Computed values

compound & symmetry & system & functional & remark & result \\
\hline
rock salt ZnO with Se on 8.33% of the anion sites & - & stress-free, Zn48O44Se4 cell & r2SCAN+rVV10 & - & average Bader charge of Zn 1.29 e; average Bader charge of O -1.33 e; average Bader charge of Se -0.88 e \\
tantalum hemicarbide (Ta2C) & P-3m1 & niobium interstitial defect & RPBE on r2SCAN geometries & not checked against measurements; a lower, disordered structure isn't counted & solution energy of Nb relative to bulk Nb 8.14 eV \\
alpha-tin monoxide & P4/nmm & nitrogen–vacancy complex (N_O–V_O), -1 charge state, C1 symmetry, close to C2 & HSE06 at r2SCAN's lattice & - & mean separation of the defect's nitrogen atom from 4 neighbouring tin atoms 2.170 Å \\
gaseous B(CF3)2 & - & name: bis(trifluoromethyl)boron & binary-encounter-Bethe (BEB) theory on G0W0 levels//ωB97X-D3(BJ) & not checked against measurements & σ_ion (total, electron impact, 12 eV) 0.0649 Å²; σ_ion (total, electron impact, 15 eV) 0.264 Å²; σ_ion (total, electron impact, 20 eV) 1.46 Å²; σ_ion (total, electron impact, 30 eV) 4.85 Å²; σ_ion (total, electron impact, 50 eV) 8.81 Å²; σ_ion (total, electron impact, 70 eV) 10.5 Å² \\
vacuum-separated Hf0.5Zr0.5O2 (001) slab containing 6 cation planes and constructed from the antipolar orthorhombic structure (space group Pbca) & - & indices based on a 10.0 × 5.2 × 5.1 Å unit cell, alternating Hf/Zr layers, 2 substitution(s) of 2 F for one O per 53 Å² on each side & one-shot HSE06 on r2SCAN+rVV10 orbitals and geometries & not checked against measurements & specific surface energy (mean of both faces, relative to the crystal and free HF and H2O at 0 K) -0.1 J m⁻²; energy with respect to the bulk monoclinic (P21/c) phase and isolated HF and H2O molecules at 0 K 34.1 meV per cation; energy of the parent bulk crystal relative to the bulk monoclinic (P21/c) phase 55.1 meV per cation \\
Al3Pt2 & P-3m1 & free-standing (10-10) slab, 1.17 nm thick,, 10 atomic layers, Al-terminated on both sides, T = 300 K, transport along [1-210] & PBEsol on rescaled r2SCAN geometries & not checked against measurements & ballistic conductance per unit width at E − E_F = -0.2 eV 5.99 G₀/nm; ballistic conductance per unit width at E − E_F = -0.1 eV 5.66 G₀/nm; ballistic conductance per unit width at E − E_F = +0.1 eV 4.96 G₀/nm; ballistic conductance per unit width at E − E_F = +0.2 eV 5.64 G₀/nm \\
Hf(MeCp)2N adsorbed on Hf/N-terminated HfN(100) & - & - & RPBE//rev-vdW-DF2 & the same calculation in rev-vdW-DF2 missed its lab check; an adsorbate's ring lies on the surface, and has nearly left its metal & ΔE_form (ref. Hf(s), CH4(g), NH3(g), H2(g)) 12.96 eV \\
OH-terminated m-ZrO2(-111) (4.5 bridging OH nm⁻²) & - & Si atom (bonded to 3 Cl and Si) of intact adsorbed Si2Cl6, adsorbed at an areal density of 0.75/nm² & PBEsol ΔSCF on r2SCAN+rVV10 geometries & not checked against measurements; partly dissociated, with a bond stretched by over 18%; a bond of the surface opens & Si 2p3/2 core-level shift with respect to Si bound to 3 Cl and another Si in gaseous Si2Cl6 -2.46 eV \\
Si(100)-(2×1), with one Br on each dimer atom & - & etch step (*Si)2SiBr2 + Br2(g) → (*Si)SiBr3 + *SiBr (Br2 breaking the Si-Si back bond; once the site has reacted with 1 Br2), 1.18 nm² cell & r2SCAN+rVV10 & includes the strain of a crowded layer; one ligand starts as a bridge to another atom; other bonds change too; the saddle covers only a later part of the step & Si-Br distance at the transition state (a bond that the reaction forms, shorter of two) 3.30 Å; Si-Br distance at the transition state (a bond that the reaction forms, longer of two) 5.02 Å; Br–Br distance at the saddle point, bond broken by the reaction 2.34 Å; Si–Si distance at the saddle point, bond broken by the reaction 2.54 Å; minimum possible magnitude of the TS imaginary frequency 49 cm-1 \\
o-hafnium oxide & Pca21 & aluminum–scandium complex (Al_Hf–Sc_Hf), charge -1, spin 1/2, about C1 symmetry, nucleus: Hf with 7 O at 2.03 to 2.29 Å, 2.29 Å from the atom with the most spin & HSE06 & this charge is never the stable one; the electron may be partly the host's own; the isotropic part lacks core polarization & isotropic component of the ¹⁷⁷Hf hyperfine tensor -9.36 MHz; axial part (A∥ − A_iso)/2 of the ¹⁷⁷Hf hyperfine tensor -0.24 MHz \\
α-cristobalite SiO2(101) with 4.9 single silanols per nm² & - & band of the O-H stretch of OH bonded to Ir and Si (one mode per cell) at the reacting site after the step O-H* + Ir(EtCp)(cod) → O-Ir(cod)* + EtCpH (cod = 1,5-cyclooctadiene), 1.6 nm² cell & PBEsol & not checked against measurements; another conformer than in r2SCAN+rVV10; the product may have lower forms; rough, from few k-points & integrated IR absorption intensity per cell, summed over both in-plane polarisations 660 km/mol \\
CaF2 & Fm-3m & Na on Ca's site next to O on F's site, charge +2, Cs symmetry, local vibrational mode: the 2nd highest of 2 & PBEsol at r2SCAN's lattice & the structure may be metastable in r2SCAN; the structure changed as it relaxed & harmonic frequency calculated in the 72-atom host supercell with one k-point 556 cm-1 \\
interface model of monoclinic HfO2(001) on a-SiO2 & - & Hf atom (bonded to 6 O at 2.06 to 2.23 Å; 1.9 Å from the defect's centre; 1.5 Å into the monoclinic HfO2 from the interface) at an O vacancy (charge +1; spin moment 1 μB; 0.7 Å into the monoclinic HfO2 from the interface) in a stack & PBEsol ΔSCF on HSE06 geometries & atoms' shifts narrowly missed their lab check; one small model of the interface; the mean of any spin-split line; the frozen core made Hf's shifts 21% too large in test molecules & Hf 4f core-level shift relative to the same atom in the defect-free structure 0.45 eV \\
diffusion of the interstitial B along the Σ5 (310)[001] symmetric tilt grain boundary in CsCl-type RhAl & - & - & r2SCAN & not checked against measurements & ΔE_seg (reference: same defect in bulk RhAl, negative = segregation favored) -4.55 eV \\
a-GaZnO (Ga:Zn = 2:1) & - & Ga atom (bonded to 5 O; 3.86 Å from the defect) at interstitial H (charge -1; as H on metal; nearest metals Ga at 1.6 Å, Zn at 2.5 Å, Zn at 3.0 Å, Zn at 3.1 Å and Zn at 3.2 Å) & HSE06 on r2SCAN geometries & such values missed their lab check; a learned potential made the glass; usually not the lowest form at this charge & ⁷¹Ga quadrupole coupling constant (C_Q) 30.7 MHz \\
amorphous In-Ga-Zn oxide (In:Ga:Zn = 2:1:3) & - & O atom (bonded to 4 Zn; 2.40 Å from the defect) at interstitial H (charge -1; as H on metal; nearest metals Zn at 1.6 Å, In at 1.9 Å, Zn at 2.4 Å, Zn at 2.5 Å and Ga at 2.9 Å) & LAK on r2SCAN geometries & such values missed their lab check; a learned potential made the glass; usually not the lowest form at this charge & ¹⁷O QCC (C_Q) -3.07 MHz \\
wurtzite aluminum nitride & P63mc & oxygen–titanium complex (O_N–Ti_Al), charge +1, spin 1/2, about Cs symmetry, nucleus: Ti with 3 N at 1.94 to 2.07 Å and 1 O at 2.10 Å, part of the defect and with the most spin & DD-PBE0 on HSE06 geometries & transition-metal guests' couplings missed their lab check; the orbital term is left out, and may be large & dipolar hyperfine constant T for ⁴⁷Ti (A∥ = a_iso + 2T) 15.9 MHz \\
monoclinic (P21/c) Hf0.5Zr0.5O2 with La on 3.12% and Gd on 3.12% of cation sites and compensating vacancies on 1.56% of O sites & - & fully relaxed, single Hf15Zr15LaGdO63 SQS & HSE06 on r2SCAN+rVV10 geometries & not checked against measurements & ΔE vs. Pca2_1 -46.0 meV per formula unit \\
decomposition of HCOOH* to HCOO* + H* over Ru(10-15) in the presence of coadsorbed cyclopentadienyl (Cp) at 1.8 nm⁻² & - & simulation cell of 1.69 nm² in the surface plane & harmonic transition-state theory on rev-vdW-DF2 & this method missed its lab check on clean surfaces' barriers & log10 k_fwd (s⁻¹) at 200 °C 12.1; log10 k_fwd (s⁻¹) at 300 °C 12.4; log10 k_fwd (s⁻¹) at 400 °C 12.7; log10 of the reverse rate coefficient in s⁻¹ per surface site at 300 °C, for unit coverages of the reacting species -1.9 \\
wurtzite GaN & P63mc & Cd on Ga's site next to In on Ga's site, charge 0, spin 1/2, about Cs symmetry, nucleus: Ga with 4 N at 1.94 to 1.95 Å, 4.36 Å from the atom with the most spin, mean of 2 alike & HSE06 & the isotropic part lacks core polarization & ⁶⁹Ga principal hyperfine coupling constant (smallest in magnitude) -9.28 MHz; middle principal value of A(⁶⁹Ga) by magnitude -11.3 MHz; largest-magnitude principal value of the ⁶⁹Ga hyperfine tensor -11.6 MHz \\
an N vacancy with added H near the interface of Al2O3 on GaN(0001) & - & 1.5 Å into the GaN from interface 1, the Ga face, (0001), of GaN against Al2O3 & HSE06 & one site in one model; a metastable level; the passivant doesn't stay bonded at the defect; includes a wider rearrangement of the stack; its depth differs with its charge; this method missed its lab check & energy of the +4/+3 transition level relative to the valence-band edge of GaN 2.55 eV; energy of the +3/+2 transition level relative to the valence-band edge of GaN 0.40 eV \\
decomposition of chemisorbed or physisorbed PF3 to surface-bound PF2 and F on Al/Ru-terminated RuAl(110) & - & - & rev-vdW-DF2 & - & transition-state P–F bond length for the bond being broken 2.36 Å; magnitude of the imaginary vibrational wavenumber at the saddle point, slab kept rigid 122 cm-1; net atomic Bader charges summed over the adsorbate in the transition state -0.70 e; ZPE correction to the forward barrier -0.05 eV \\
rutile GeO2 (P42/mnm) doped with H on 2.08% of the O sites (1.5×10²¹ cm⁻³) & - & periodically doped with neutral impurities, r2SCAN cell parameters from before doping, excluding SOC & HSE06 on r2SCAN geometries & this method missed its lab check & calculated shift in band-gap energy when the undoped host is given as many electrons, balanced by a uniform positive background charge -0.132 eV; increase in the optical gap ΔE_g,opt (undoped host, equal electron density in jellium) 1.462 eV; optical effective mass of the undoped host with the same number of electrons added in a jellium background 0.455 m₀; unscreened ħω_p (undoped host, same electron count, jellium background) 2.13 eV \\
CuAl2 & I4/mcm & free-standing 1.1 nm thick (100) film, 11 atomic layers, both faces Al-terminated and cut 1.09 Å above the next Al layer, with 3.5 F atoms/nm² adsorbed in an ordered layer on the top face, 300 K, current along [010] & RPBE on rescaled r2SCAN geometries & not checked against measurements; partly reconstructed from the ideal cut & ballistic conductance per unit width at E − E_F = -0.2 eV 9.88 G₀/nm; ballistic conductance per unit width at E − E_F = -0.1 eV 10.4 G₀/nm; ballistic conductance per unit width at E − E_F = +0.1 eV 10.3 G₀/nm; ballistic conductance per unit width at E − E_F = +0.2 eV 9.93 G₀/nm \\